Within r²SCAN, Ge at the [1-10] Σ11 (113) symmetric tilt grain boundary in bcc Mo (substituting for Mo 1.5 Å from the boundary plane, one solute atom per 0.99 nm²) (remark: this method missed its lab check) is found to have a segregation energy relative to a substitutional site in bulk Mo (negative = favorable segregation) of -0.62 eV. Within r²SCAN, Mg at the coincidence interface of Mo(110) with TiN(001) (substituting on the most open Mo site, one solute atom per 0.84 nm², matched at 12:10 surface cells, rotated by 26.2°, TiN strained by -1.9% and -4.1%) (remark: not checked against measurements; an idealized interface, with no sites tried inside the TiN) is found to have a segregation energy relative to a substitutional site in bulk Mo (negative = favorable segregation) of -0.56 eV.